Calculated properties

With r2SCAN meta-GGA, we obtain for Ni diffusion in bulk hcp Ru (remark: this method missed its lab check) an activation energy for diffusion (including any defect formation energy) of 4.82 eV.